First-principles data

At the r2SCAN ΔSCF on r2SCAN+rVV10 geometries level, a C atom (in C3H8N; bonded to 3 H and C) of the adsorbed product of the step Hf(NEtMe)4 → Hf(NEtMe)3* + NEtMe* on bare (100) face of TiN (adsorption density 0.86 nm⁻²) (remark: not checked against measurements; the product may have lower forms) shows an initial-state part of the C 1s shift (relative to C bonded to 3 H and C in gaseous Hf(NEtMe)4, after adding the adsorbate-free surface's work function) of 0.46 eV. At the r2SCAN ΔSCF on r2SCAN+rVV10 geometries level, a C atom (bonded to 3 H and N; one of 8 alike) of intact adsorbed Ti(NMe2)4 on adsorbate-free Mo (110) facet (adsorption density 0.89 nm⁻²) (remark: not checked against measurements) shows an initial-state part of the C 1s shift (relative to C bonded to 3 H and N in gaseous Ti(NMe2)4, after adding the adsorbate-free surface's work function) of 1.64 eV.